Simulation summary

formula  symmetry  system  theory  remark  surface energy per unit area [J m-2]
hexagonal SrAu2In  P63/mmc  (10-10) slab, 12.4 Å thick film  DFT-PBEsol  -  0.94
Ga4NP2Sb  P3m1  (11-20) surface, 9.5 Å film  DFT-PBEsol  -  0.11
trigonal HfZr2C3  P-3m1  (10-10) slab, 8.5 Å thick film  DFT-HSE06  doubtful: it includes the strain energy of another functional's geometry  4.10
orthorhombic MnSbSe2Br  Pnma  (001) slab, 12.7 Å thick film  DFT-PBEsol  not the ground state  0.29